Computed values

## Cd3SnS4 (P4/mmm), neutral S monovacancy (next to 5 Cd and 1 Sn), cell size N_atoms = 32
DFT-PBEsol results
density of states within about 0.4 eV of the Fermi level: 0.157 states/eV per atom

## ordered Ba0.5Sr1.5GeAs2 (P2_1)
DFT-r2SCAN results
density: 4.854 g/cm³
mean distance to the nearest neighbour: 2.703 Å
lattice constant a: 7.501 Å
lattice constant b: 9.439 Å
lattice constant c: 8.490 Å
β of the conventional cell: 105.9 °

## Ti2RuCoSi2 (Pmn21), (100) surface, 5.7 Å film
BEEF-vdW results
remark: doubtful: it includes the strain energy of another functional's geometry
surface energy: 2.40 J/m²

## Mg2InCuAl3Ge2 (Amm2)
PET-OMat-S (machine-learned potential) results
transverse speed of sound in a polycrystal: 2.321 km/s
elastic Debye temperature: 293.0 K